Relaxed structures from a DFT study of these cases:
- Si on Ga's site with added H near the interface of Si3N4 on the polar faces of Al0.25Ga0.75N
- Si on Ga's site near the interface of Si3N4 on the polar faces of Al0.25Ga0.75N

They can include metastable forms and reference structures, such as a clean host or a free molecule. Learned potentials proposed many of the starting structures, and made any amorphous part.

A periodic cell (Al20Ga54H22N146Si51), relaxed in r2SCAN:
293
Lattice="11.4786 0 0 -0.4415 11.4701 0 -0.3003 -0.2072 23.7841" pbc="T T T"
H 7.258 10.315 0.018
N 10.196 1.204 0.473
N 0.043 6.634 0.536
N 9.174 4.412 0.681
N 6.99 1.984 0.784
N 3.833 2.717 0.833
N 0.749 3.526 0.838
N 6.092 5.029 0.769
N 2.127 8.9 0.834
N 10.562 9.684 0.813
N 4.304 11.083 0.775
N 1.635 0.422 0.941
N 3.103 5.808 0.945
N 8.303 7.373 0.916
N 5.247 8.044 0.909
N 7.464 10.424 1.001
Ga 8.741 2.502 1.241
Ga 10.14 7.859 1.322
Al 9.246 10.972 1.302
Ga 6.535 0.281 1.423
Ga 3.359 0.897 1.435
Al 0.403 1.683 1.353
Ga 5.688 3.191 1.4
Ga 10.951 4.879 1.4
Ga 7.836 5.576 1.45
Al 4.765 6.271 1.449
Ga 1.791 7.051 1.371
Al 0.841 10.191 1.403
Ga 2.58 4.099 1.454
Ga 6.99 8.633 1.545
Ga 3.904 9.334 1.49
N 9.224 10.943 3.221
N 0.357 1.761 3.27
N 8.79 2.521 3.252
N 10.963 4.857 3.313
N 10.103 7.846 3.282
N 0.864 10.078 3.314
N 6.525 0.21 3.371
N 3.49 0.957 3.381
N 5.661 3.325 3.36
N 2.579 4.058 3.401
N 7.828 5.555 3.375
N 4.827 6.331 3.371
N 1.734 7.112 3.369
N 3.901 9.323 3.415
N 6.953 8.614 3.455
Ga 1.683 0.448 3.916
Ga 10.095 1.245 3.938
Ga 6.998 2.018 3.933
Al 3.043 5.83 3.92
Ga 10.546 9.653 3.906
Ga 3.902 2.754 3.992
Ga 0.804 3.529 3.96
Ga 9.203 4.29 3.955
Al 6.09 5.06 3.978
Ga -0.037 6.622 3.998
Ga 8.343 7.349 3.988
Al 5.218 8.08 4.011
Al 2.141 8.856 3.985
Ga 7.454 10.439 3.964
Ga 4.341 11.148 4.035
N 3.002 5.845 5.845
N 10.537 9.663 5.85
N 1.686 0.457 5.891
N 10.093 1.227 5.893
N 6.988 1.961 5.904
N 3.891 2.745 5.936
N 0.772 3.567 5.91
N 9.254 4.304 5.905
N 6.113 5.046 5.864
N 8.357 7.374 5.934
N 5.194 8.131 5.891
N 2.173 8.848 5.884
N 7.42 10.46 5.918
N -0.039 6.586 5.957
N 4.364 11.133 5.989
Al 6.544 0.217 6.531
Ga 0.384 1.759 6.541
Ga 8.763 2.5 6.521
Ga 5.667 3.259 6.538
Ga 2.57 4.054 6.523
Al 10.98 4.823 6.525
Ga 7.882 5.566 6.504
Ga 4.776 6.32 6.517
Al 1.727 7.095 6.489
Ga 6.977 8.646 6.502
Al 3.896 9.367 6.52
Ga 0.831 10.13 6.515
Ga 9.214 10.91 6.522
Ga 3.436 0.959 6.583
Ga 10.127 7.924 6.575
N 6.538 0.21 8.437
N 10.982 4.847 8.42
N 7.849 5.581 8.439
N 1.738 7.078 8.377
N 6.94 8.621 8.444
N 3.918 9.326 8.411
N 3.366 0.973 8.548
N 0.418 1.771 8.485
N 8.768 2.489 8.462
N 5.628 3.279 8.497
N 2.618 4.007 8.483
N 4.832 6.313 8.474
N 0.798 10.091 8.488
N 9.246 10.833 8.485
N 10.162 8.122 8.553
Ga 9.205 4.312 9.03
Al 6.117 5.036 9.048
Ga -0.04 6.666 9.034
Ga 8.348 7.407 9.02
Al 5.222 8.086 9.028
Ga 10.13 1.214 9.122
Ga 6.986 1.995 9.095
Al 3.881 2.736 9.106
Ga 0.839 3.552 9.121
Ga 3.03 5.804 9.091
Ga 2.161 8.826 9.102
Ga 7.425 10.391 9.072
Ga 4.288 11.136 9.067
Al 1.595 0.419 9.208
Si 10.63 9.919 9.243
H -0.466 11.354 9.79
N 6.129 4.998 10.94
N 8.335 7.368 10.922
N 5.211 8.084 10.914
N 3.903 2.76 11.009
N 9.192 4.31 10.953
N 2.968 5.835 11.037
N -0.011 6.625 10.951
N 7.436 10.401 11.031
N 4.268 11.043 11.008
N 10.052 1.306 11.075
N 7.034 1.975 11.066
N 0.817 3.489 11.128
N 2.183 8.797 11.072
N 10.544 9.675 11.094
N 1.723 0.459 11.167
Ga 10.966 4.855 11.527
Ga 6.473 0.157 11.583
Al 8.773 2.583 11.586
Ga 5.671 3.232 11.633
Ga 7.856 5.614 11.581
Ga 4.785 6.268 11.556
Ga 10.092 7.862 11.582
Ga 6.982 8.59 11.562
Al 3.932 9.262 11.608
Ga 3.507 0.97 11.719
Al 0.348 1.707 11.674
Al 1.672 7.061 11.677
Ga 9.125 11.025 11.74
Ga 2.6 4.053 11.783
Ga 0.958 10.107 11.867
H 0.202 1.531 13.25
H 3.889 1.17 13.32
N 6.093 -0.04 13.407
N 8.927 2.953 13.39
N 6.975 8.284 13.448
N 10.787 5.203 13.453
N 8.074 5.778 13.496
N 5.003 6.109 13.453
N 1.393 7.147 13.546
N 9.993 7.829 13.482
N 4.052 8.689 13.555
N 5.575 3.15 13.713
N 2.948 4.27 13.656
N 9.019 -0.012 13.794
N 1.562 9.824 13.81
H 6.546 3.386 13.948
H -0.022 4.539 13.877
Si 9.14 4.57 13.938
H 4.26 9.625 13.946
Si 8.395 7.422 14.001
Si 5.486 7.617 14.043
Si -0.218 6.844 14.111
Si 4.554 4.651 14.206
H 0.432 2.655 14.292
Si 2.38 8.337 14.316
Si 5.546 1.311 14.394
H 9.318 10.97 14.35
Si 6.95 11.176 14.479
Si 8.816 1.721 14.56
N 0.543 3.388 15.006
N 7.23 1.375 15.112
Si 2.167 3.894 15.12
Si 0.888 10.603 15.106
N 1.517 0.805 15.369
N 10.663 10.646 15.529
N 9.194 4.327 15.606
N 3.363 2.731 15.705
N 8.464 7.862 15.709
N 4.64 0.444 15.76
N 10.078 1.835 15.765
N 5.685 7.653 15.754
N 6.585 10.175 15.789
N 4.705 4.83 15.939
N -0.386 6.795 15.864
Si 10.605 3.456 16.027
N 2.803 8.046 16.005
Si -0.113 0.809 16.128
Si 3.014 1.171 16.142
H 9.043 5.121 16.213
N 1.947 5.252 16.245
Si 7.033 8.588 16.294
Si 9.803 7.587 16.747
Si 4.367 7.927 16.748
N 1.28 10.023 16.747
Si 4.535 3.338 16.832
Si 5.262 10.862 16.772
H 6.407 2.047 16.905
Si 0.496 5.751 17.002
Si 3.442 5.39 17.05
Si -0.371 10.201 17.151
N 4.241 9.572 17.388
N 11.068 4.209 17.467
Si 2.505 9.166 17.45
N 5.691 2.355 17.571
H 6.807 6.046 17.693
N 2.587 1.349 17.791
N 10.297 8.918 17.793
N -0.153 0.319 17.857
N 9.395 6.436 17.94
N 4.052 6.698 17.95
N 6.851 0.119 18.028
N 7.082 8.764 18.008
N 3.493 4 18.05
H 2.026 0.615 18.196
N 0.603 6.746 18.439
H 8.745 2.139 18.495
Si 7.925 5.993 18.648
Si 7.369 10.359 18.733
Si 2.665 2.732 18.791
Si 10.058 3.887 18.907
Si 5.917 1.277 19.004
N 9.637 2.206 18.98
N 8.352 4.43 19.196
Si 10.564 6.512 19.223
N 2.103 8.85 19.188
Si 10.357 0.685 19.275
N 8.975 10.671 19.362
Si 10.108 9.297 19.497
Si 6.498 8.125 19.573
Si 4.27 6.279 19.673
N 4.976 -0.059 19.809
N 1.289 3.028 19.82
Si 1.602 7.268 19.792
N 10.925 4.979 19.933
N 3.8 2.308 19.985
N 5.422 4.906 20.018
N 2.561 5.86 20.127
N 7.496 6.862 20.103
N 4.89 7.924 20.124
N 6.394 2.48 20.225
N 9.899 7.771 20.171
N 6.637 9.755 20.173
Si 7.107 4.047 20.293
N 2.138 0.32 20.366
Si 1.715 10.065 20.434
Si 1.121 4.654 20.468
N -0.031 9.89 20.452
Si 4.89 3.374 20.61
Si 3.771 0.745 20.65
Si 4.779 9.739 20.656
Si 1.123 1.599 20.908
N 10.983 0.938 20.997
H -0.391 10.704 20.968
Si 8.693 7.375 21.323
N 0.704 7.371 21.415
H 0.163 8.235 21.374
N 3.136 9.879 21.53
Si 7.259 10.096 21.771
N 8.365 0.285 22.015
N 7.347 4.321 22.034
N 0.773 4.831 22.183
N 9.545 6.032 22.217
N 8.206 8.749 22.176
N 4.07 0.944 22.33
N 4.508 3.65 22.269
N 5.529 10.15 22.261
H 7.561 0.829 22.352
Si 9.804 1.26 22.372
N 1.665 2.299 22.395
N 10.106 3.04 22.379
H 5.473 6.143 22.396
Si -0.163 6.244 22.499
Si 8.956 4.408 22.689
Si 5.765 4.752 22.798
Si 4.048 10.83 22.809
Si 3.422 2.416 22.896
Si 0.368 3.353 22.898
H 1.904 8.669 23.597
H 10.209 9.453 23.572
H 7.941 7.322 23.689
H 4.979 7.895 23.673

A periodic cell (Al20Ga54H22N146Si51), relaxed in r2SCAN:
293
Lattice="11.4786 0 0 -0.4415 11.4701 0 -0.3003 -0.2072 23.7841" pbc="T T T"
H 7.228 10.296 0.015
N 10.196 1.202 0.458
N 0.045 6.627 0.535
N 9.173 4.415 0.676
N 6.98 1.977 0.771
N 3.83 2.722 0.831
N 0.749 3.524 0.832
N 6.087 5.029 0.77
N 2.13 8.894 0.831
N 10.562 9.675 0.797
N 4.308 11.075 0.775
N 1.641 0.417 0.924
N 8.29 7.373 0.911
N 5.243 8.044 0.926
N 3.098 5.807 0.958
N 7.459 10.417 0.991
Ga 8.731 2.504 1.228
Al 0.407 1.677 1.339
Ga 10.133 7.847 1.305
Al 9.243 10.963 1.284
Ga 6.54 0.276 1.43
Ga 3.366 0.895 1.423
Ga 5.685 3.188 1.398
Ga 10.952 4.868 1.404
Ga 7.832 5.575 1.448
Ga 1.788 7.052 1.384
Al 0.842 10.186 1.388
Ga 2.574 4.097 1.464
Al 4.76 6.271 1.46
Ga 3.897 9.332 1.505
Ga 6.986 8.636 1.563
N 0.361 1.751 3.248
N 8.777 2.529 3.223
N 9.227 10.936 3.197
N 10.966 4.837 3.318
N 10.096 7.816 3.259
N 0.862 10.074 3.293
N 6.542 0.202 3.379
N 3.514 0.957 3.36
N 5.661 3.325 3.356
N 2.57 4.054 3.412
N 7.821 5.551 3.372
N 4.821 6.332 3.382
N 1.73 7.117 3.385
N 3.89 9.323 3.432
N 6.951 8.62 3.472
Ga 1.701 0.445 3.884
Ga 10.086 1.25 3.899
Ga 6.997 2.016 3.929
Ga 9.199 4.285 3.948
Al 3.035 5.829 3.932
Ga 10.543 9.629 3.869
Ga 3.902 2.753 3.987
Ga 0.8 3.498 3.984
Al 6.084 5.058 3.977
Ga -0.039 6.604 3.993
Ga 8.335 7.342 3.982
Al 5.212 8.084 4.025
Al 2.121 8.869 4.016
Ga 7.483 10.443 3.996
Ga 4.354 11.146 4.037
N 1.774 0.474 5.827
N 10.038 1.279 5.819
N 10.514 9.562 5.785
N 6.972 1.962 5.904
N 3.899 2.759 5.933
N 0.762 3.506 5.939
N 9.242 4.309 5.903
N 6.101 5.045 5.865
N 2.988 5.844 5.859
N 8.33 7.353 5.932
N 5.185 8.137 5.907
N 2.129 8.879 5.926
N -0.038 6.541 5.958
N 7.482 10.468 5.958
N 4.399 11.124 5.992
Al 6.579 0.206 6.533
Ga 3.478 0.962 6.545
Ga 8.747 2.506 6.492
Ga 5.663 3.26 6.533
Ga 2.549 4.037 6.52
Al 10.982 4.778 6.522
Ga 7.867 5.554 6.496
Ga 4.766 6.321 6.515
Al 1.713 7.108 6.491
Ga 10.112 7.862 6.512
Ga 6.982 8.662 6.5
Al 3.87 9.373 6.524
Ga 0.723 10.223 6.549
Ga 0.36 1.63 6.572
Ga 9.354 10.939 6.556
H -0.074 -0.052 7.181
N 6.555 0.196 8.447
N 10.983 4.814 8.425
N 7.841 5.554 8.439
N 1.726 7.084 8.386
N 3.892 9.325 8.423
N 3.399 0.968 8.526
N 8.773 2.464 8.451
N 5.633 3.269 8.499
N 2.614 4 8.489
N 4.828 6.306 8.479
N 10.14 8.046 8.526
N 6.932 8.613 8.451
N 0.429 1.741 8.585
N 0.712 10.112 8.644
N 9.278 10.783 8.619
Ga 9.204 4.291 9.027
Al 6.108 5.024 9.05
Ga -0.03 6.612 9.03
Ga 8.305 7.368 9.014
Al 5.206 8.081 9.025
Ga 10.117 1.211 9.119
Ga 6.988 1.985 9.093
Al 3.889 2.737 9.1
Ga 0.846 3.537 9.148
Ga 3.026 5.8 9.088
Ga 2.138 8.829 9.131
Ga 7.423 10.374 9.103
Ga 4.307 11.125 9.067
Al 1.685 0.445 9.186
Si 10.549 9.676 9.188
N 6.127 4.99 10.945
N -0.015 6.63 10.949
N 8.336 7.367 10.918
N 5.206 8.076 10.915
N 3.897 2.749 11.003
N 9.194 4.301 10.951
N 2.966 5.829 11.038
N 10.545 9.714 11.023
N 4.256 11.04 11.01
N 1.677 0.439 11.111
N 10.066 1.283 11.065
N 7.039 1.97 11.068
N 2.188 8.784 11.094
N 7.408 10.395 11.062
N 0.818 3.497 11.155
Ga 10.964 4.857 11.534
Ga 6.452 0.163 11.597
Al 8.782 2.572 11.584
Ga 5.665 3.218 11.628
Ga 7.857 5.605 11.581
Ga 4.782 6.262 11.557
Ga 10.092 7.873 11.575
Ga 6.972 8.579 11.566
Al 3.933 9.258 11.614
Ga 3.471 0.959 11.721
Al 0.349 1.707 11.665
Al 1.675 7.051 11.684
Ga 9.106 11.019 11.719
Ga 2.606 4.049 11.79
Ga 0.963 10.101 11.842
H 0.22 1.505 13.241
H 3.702 1.113 13.296
N 6.088 0.009 13.428
N 8.942 2.949 13.387
N 10.787 5.212 13.456
N 8.081 5.78 13.494
N 5.011 6.108 13.455
N 1.394 7.144 13.55
N 9.995 7.845 13.47
N 6.975 8.284 13.45
N 4.056 8.693 13.559
N 5.576 3.138 13.729
N 2.956 4.277 13.659
N 9.024 -0.011 13.79
N 1.553 9.823 13.8
H 6.551 3.389 13.938
H -0.018 4.551 13.878
Si 9.146 4.57 13.938
Si 8.397 7.427 13.999
Si 5.487 7.616 14.047
H 4.261 9.626 13.956
Si -0.217 6.853 14.11
Si 4.558 4.655 14.215
H 0.442 2.657 14.289
Si 2.379 8.341 14.314
H 9.324 10.967 14.346
Si 5.611 1.344 14.456
Si 6.959 11.18 14.481
Si 8.844 1.72 14.562
N 0.55 3.396 14.998
N 7.269 1.382 15.143
Si 2.172 3.901 15.12
Si 0.891 10.606 15.101
N 1.528 0.807 15.37
N 10.667 10.653 15.527
N 9.198 4.322 15.605
N 3.369 2.741 15.709
N 8.469 7.867 15.705
N 4.66 0.468 15.772
N 10.098 1.839 15.763
N 5.689 7.656 15.756
N 6.589 10.178 15.787
N 4.71 4.839 15.945
N -0.387 6.802 15.861
Si 10.616 3.461 16.025
N 2.806 8.05 16.002
Si -0.098 0.812 16.134
Si 3.023 1.18 16.142
H 9.043 5.116 16.213
N 1.95 5.259 16.243
Si 7.037 8.591 16.295
Si 9.804 7.591 16.748
Si 4.37 7.932 16.748
N 1.282 10.022 16.74
Si 4.539 3.349 16.84
Si 5.27 10.867 16.78
H 6.431 2.076 16.93
Si 0.499 5.758 17
Si 3.442 5.397 17.053
Si -0.368 10.202 17.148
N 4.243 9.579 17.383
N 11.074 4.215 17.464
Si 2.506 9.169 17.45
N 5.699 2.373 17.582
H 6.811 6.049 17.691
N 2.593 1.354 17.789
N 10.298 8.922 17.791
N -0.144 0.32 17.858
N 9.398 6.438 17.937
N 6.853 0.125 18.031
N 4.052 6.706 17.95
N 7.086 8.77 18.007
N 3.491 4.008 18.053
H 2.039 0.617 18.198
N 0.606 6.753 18.436
H 8.744 2.143 18.502
Si 7.928 5.995 18.648
Si 7.373 10.364 18.735
Si 2.67 2.735 18.793
Si 10.062 3.89 18.905
Si 5.916 1.283 19.012
N 9.645 2.21 18.971
N 8.355 4.432 19.196
Si 10.568 6.516 19.222
N 2.105 8.854 19.186
Si 10.362 0.689 19.275
N 8.979 10.676 19.357
Si 10.111 9.301 19.496
Si 6.503 8.129 19.573
Si 4.274 6.282 19.674
N 4.979 -0.057 19.809
N 1.295 3.031 19.818
Si 1.604 7.272 19.792
N 10.931 4.982 19.928
N 3.811 2.307 19.979
N 5.424 4.909 20.015
N 2.564 5.864 20.125
N 7.5 6.866 20.101
N 4.894 7.928 20.122
N 6.4 2.484 20.231
N 9.902 7.774 20.167
N 6.641 9.758 20.172
Si 7.111 4.052 20.296
N 2.141 0.324 20.363
Si 1.718 10.068 20.434
Si 1.125 4.657 20.466
N -0.028 9.894 20.451
Si 4.894 3.377 20.611
Si 3.774 0.746 20.653
Si 4.783 9.742 20.657
Si 1.125 1.601 20.907
N 10.986 0.941 20.992
H -0.388 10.707 20.967
Si 8.698 7.379 21.322
N 0.707 7.373 21.412
H 0.165 8.237 21.373
N 3.139 9.882 21.527
Si 7.263 10.101 21.771
N 8.364 0.291 22.005
N 7.347 4.33 22.035
N 0.778 4.833 22.179
N 9.55 6.036 22.213
N 8.211 8.754 22.17
H 7.561 0.833 22.347
N 4.071 0.946 22.332
N 4.507 3.654 22.266
N 5.532 10.151 22.259
Si 9.804 1.263 22.37
N 1.667 2.302 22.391
N 10.107 3.044 22.372
H 5.47 6.147 22.396
Si -0.157 6.245 22.501
Si 8.958 4.413 22.688
Si 5.762 4.757 22.801
Si 4.051 10.83 22.812
Si 3.421 2.419 22.896
Si 0.37 3.356 22.894
H 1.917 8.654 23.595
H 10.207 9.442 23.556
H 7.913 7.327 23.686
H 4.977 7.898 23.689

A periodic cell (Al20Ga54H22N146Si51, charge +2), relaxed in r2SCAN:
293
Lattice="11.4786 0 0 -0.4415 11.4701 0 -0.3003 -0.2072 23.7841" pbc="T T T"
H 7.187 10.303 0.013
N 10.188 1.205 0.49
N 0.035 6.636 0.536
N 9.162 4.412 0.673
N 6.971 1.978 0.781
N 3.828 2.72 0.824
N 6.081 5.03 0.763
N 2.121 8.899 0.822
N 10.552 9.676 0.788
N 4.297 11.077 0.773
N 0.737 3.523 0.854
N 3.096 5.817 0.944
N 8.291 7.372 0.915
N 5.234 8.046 0.91
N 7.441 10.415 0.986
N 1.622 0.43 1.075
Ga 8.721 2.507 1.201
Ga 10.126 7.854 1.308
Al 9.224 10.954 1.256
Ga 6.526 0.277 1.417
Ga 3.385 0.905 1.413
Al 0.375 1.697 1.375
Ga 5.679 3.197 1.383
Ga 2.584 4.105 1.422
Ga 10.932 4.893 1.369
Ga 7.823 5.574 1.435
Al 4.76 6.273 1.439
Ga 1.78 7.052 1.362
Al 0.824 10.165 1.385
Ga 6.976 8.629 1.539
Ga 3.893 9.331 1.488
N 8.753 2.533 3.225
N 9.204 10.908 3.189
N 10.937 4.875 3.288
N 10.085 7.842 3.281
N 0.844 10.03 3.302
N 6.526 0.202 3.375
N 3.518 0.955 3.369
N 0.331 1.766 3.374
N 5.647 3.324 3.353
N 2.59 4.063 3.379
N 7.815 5.549 3.368
N 4.819 6.33 3.37
N 1.726 7.104 3.376
N 3.884 9.318 3.423
N 6.938 8.606 3.456
Ga 1.729 0.383 3.77
Ga 9.982 1.211 3.844
Ga 6.97 2.017 3.92
Ga 0.811 3.622 3.874
Ga 9.185 4.29 3.937
Al 3.045 5.833 3.911
Ga 10.528 9.639 3.898
Ga 3.898 2.753 3.981
Al 6.078 5.056 3.967
Ga -0.049 6.628 3.985
Ga 8.323 7.338 3.972
Al 5.205 8.074 4.009
Al 2.131 8.84 3.994
Ga 7.439 10.419 3.96
Ga 4.348 11.134 4.034
N 1.702 0.424 5.842
N 10.03 1.193 5.837
Ga 0.355 1.74 5.818
N 2.988 5.835 5.847
N 6.977 1.952 5.9
N 3.879 2.74 5.931
N 0.771 3.58 5.865
N 9.248 4.287 5.896
N 6.1 5.036 5.859
N 8.338 7.357 5.926
N 5.178 8.126 5.895
N 2.143 8.857 5.911
N 10.525 9.648 5.858
N 7.426 10.448 5.931
N -0.048 6.563 5.955
N 4.361 11.125 5.992
Al 6.544 0.208 6.53
Ga 8.742 2.498 6.506
Ga 5.659 3.252 6.532
Ga 2.569 4.045 6.524
Al 10.965 4.802 6.522
Ga 7.867 5.548 6.492
Ga 4.767 6.311 6.514
Al 1.715 7.087 6.49
Ga 10.108 7.883 6.527
Ga 6.962 8.633 6.497
Al 3.882 9.363 6.525
Ga 0.8 10.135 6.533
Ga 9.212 10.887 6.533
Ga 3.445 0.957 6.563
H 0.602 1.666 7.777
N 6.559 0.195 8.437
N 8.774 2.463 8.45
N 10.991 4.799 8.42
N 7.844 5.549 8.43
N 1.724 7.084 8.379
N 6.938 8.615 8.442
N 3.892 9.322 8.417
N 3.392 0.959 8.535
N 5.626 3.264 8.492
N 2.603 3.99 8.486
N 4.828 6.302 8.472
N 10.142 8.05 8.523
N 9.322 10.812 8.538
N 0.694 10.151 8.58
N 0.44 1.693 8.777
Ga 9.203 4.294 9.04
Ga -0.029 6.61 9.039
Ga 8.302 7.361 9.021
Al 5.208 8.076 9.032
Ga 6.977 1.985 9.103
Al 3.89 2.732 9.118
Al 6.109 5.019 9.055
Ga 3.032 5.801 9.097
Ga 2.143 8.823 9.13
Ga 7.427 10.375 9.097
Ga 4.318 11.116 9.078
Ga 10.062 1.204 9.159
Ga 0.856 3.578 9.212
Si 10.552 9.678 9.177
Al 1.745 0.389 9.285
N 6.129 4.984 10.944
N -0.015 6.623 10.947
N 8.337 7.362 10.914
N 5.207 8.073 10.912
N 3.897 2.741 11.012
N 9.197 4.296 10.953
N 2.968 5.823 11.037
N 10.546 9.719 10.998
N 7.426 10.394 11.041
N 4.261 11.036 11.013
N 10.065 1.276 11.079
N 7.041 1.969 11.064
N 2.182 8.785 11.08
N 1.688 0.419 11.166
N 0.817 3.489 11.179
Ga 6.462 0.159 11.603
Al 8.779 2.573 11.601
Ga 5.667 3.216 11.648
Ga 10.957 4.857 11.563
Ga 7.856 5.603 11.594
Ga 4.787 6.257 11.568
Ga 10.092 7.872 11.574
Ga 6.975 8.577 11.568
Al 3.936 9.252 11.623
Al 0.349 1.696 11.706
Al 1.675 7.045 11.688
Ga 3.49 0.954 11.761
Ga 2.614 4.047 11.816
Ga 9.105 11.014 11.761
Ga 0.969 10.082 11.891
H 3.707 1.109 13.324
H 0.197 1.484 13.269
N 6.101 0.004 13.427
N 8.944 2.949 13.395
N 6.979 8.285 13.446
N 10.787 5.211 13.468
N 8.086 5.782 13.497
N 5.017 6.104 13.456
N 1.396 7.141 13.546
N 10.001 7.849 13.464
N 4.057 8.688 13.556
N 5.585 3.134 13.732
N 2.963 4.277 13.669
N 9.037 -0.025 13.79
N 1.555 9.813 13.807
H 6.559 3.385 13.945
H -0.018 4.55 13.899
Si 9.144 4.571 13.955
Si 8.402 7.431 14.003
H 4.259 9.619 13.96
Si -0.215 6.854 14.117
Si 5.492 7.614 14.052
Si 4.566 4.653 14.227
H 0.446 2.652 14.304
Si 2.385 8.328 14.325
H 9.336 10.96 14.359
Si 5.624 1.337 14.468
Si 6.968 11.169 14.486
Si 8.852 1.719 14.572
N 0.552 3.398 15.001
N 7.28 1.371 15.146
Si 2.176 3.898 15.132
Si 0.894 10.602 15.11
N 1.533 0.803 15.371
N 10.67 10.649 15.529
N 9.199 4.317 15.617
N 3.376 2.738 15.712
N 8.473 7.866 15.705
N 4.667 0.463 15.772
N 10.106 1.835 15.767
N 5.693 7.651 15.758
N 6.593 10.17 15.79
N -0.383 6.801 15.863
Si 10.62 3.458 16.036
N 4.717 4.835 15.953
N 2.811 8.043 16.005
Si -0.092 0.807 16.14
Si 3.029 1.177 16.147
H 9.04 5.106 16.231
N 1.954 5.257 16.247
Si 7.041 8.585 16.301
N 1.284 10.015 16.742
Si 4.543 3.344 16.849
Si 9.806 7.587 16.753
Si 4.374 7.926 16.753
Si 5.274 10.86 16.785
H 6.438 2.074 16.939
Si 0.503 5.755 17.005
Si 3.445 5.393 17.061
Si -0.367 10.195 17.151
N 4.246 9.573 17.385
N 11.08 4.211 17.472
Si 2.51 9.164 17.455
N 5.702 2.365 17.588
H 6.81 6.042 17.694
N 2.595 1.349 17.792
N 10.298 8.916 17.796
N -0.14 0.313 17.861
N 9.399 6.432 17.939
N 6.857 0.117 18.034
N 4.054 6.702 17.956
N 7.088 8.762 18.011
N 3.492 4.003 18.059
H 2.039 0.611 18.198
N 0.606 6.749 18.44
H 8.747 2.14 18.508
Si 7.929 5.989 18.649
Si 7.376 10.356 18.739
Si 2.668 2.731 18.796
Si 10.065 3.885 18.912
Si 5.922 1.272 19.014
N 9.647 2.204 18.978
N 8.358 4.426 19.199
Si 10.568 6.511 19.224
N 2.108 8.849 19.19
Si 10.361 0.681 19.272
N 8.981 10.669 19.364
Si 10.112 9.294 19.5
Si 6.503 8.121 19.575
Si 4.274 6.278 19.679
N 4.981 -0.066 19.815
N 1.295 3.024 19.83
Si 1.607 7.266 19.793
N 10.932 4.979 19.939
N 3.803 2.303 19.988
N 5.425 4.904 20.022
N 2.563 5.857 20.133
N 7.499 6.858 20.105
N 4.894 7.923 20.128
N 6.399 2.475 20.235
N 9.902 7.768 20.172
N 6.643 9.75 20.177
Si 7.108 4.045 20.29
N 2.14 0.316 20.368
Si 1.717 10.061 20.436
Si 1.128 4.653 20.472
N -0.028 9.885 20.459
Si 3.773 0.74 20.649
Si 4.893 3.37 20.608
Si 4.784 9.731 20.657
Si 1.125 1.594 20.908
N 10.985 0.935 20.998
H -0.388 10.698 20.973
Si 8.695 7.373 21.321
N 0.707 7.368 21.418
H 0.164 8.231 21.375
N 3.139 9.873 21.534
Si 7.266 10.088 21.774
N 8.37 0.28 22.022
N 7.342 4.324 22.034
N 0.775 4.823 22.193
N 9.546 6.029 22.218
N 8.213 8.743 22.187
H 7.56 0.829 22.334
N 4.066 0.938 22.334
N 4.503 3.651 22.267
N 5.535 10.144 22.268
Si 9.805 1.26 22.352
N 1.655 2.281 22.411
N 10.101 3.036 22.384
H 5.465 6.152 22.396
Si -0.163 6.24 22.488
Si 8.95 4.41 22.677
Si 5.758 4.758 22.785
Si 4.05 10.823 22.801
Si 3.421 2.415 22.883
Si 0.362 3.344 22.899
H 10.191 9.425 23.548
H 1.909 8.656 23.585
H 7.929 7.331 23.687
H 4.966 7.9 23.673
